Calculations on the reaction O-H* + Hf(NO3)4 → O-Hf(NO3)3* + HNO3 at a full inhibitor layer of bis(dimethylamino)dimethylsilane (bound by SiMe2(NMe2)2 + H* → SiC4H12N* + C2H7N; 2.1 per nm²), less one molecule per cell, on amorphous SiO2 surface with an OH density of 4.1 nm⁻² (cell footprint 1.45 nm²) with HSE06-D3(BJ)//r²SCAN+rVV10 (remark: not checked against measurements; one patch of a glass that a learned potential made; the reference layer relaxed to a lower form; the slab has a lower form) yield an ETS − E(separated reactants) of -0.49 eV, an activation barrier from the adsorbed state of 0.32 eV, a shift of the transition-state energy by the inhibitor, inhibited less uninhibited surface, each at its best site of -0.14 eV, a ΔE_rxn (separated reactants → adsorbed products) of -0.50 eV and a reaction energy to the fully separated products, referenced to the separated reactants of -0.08 eV.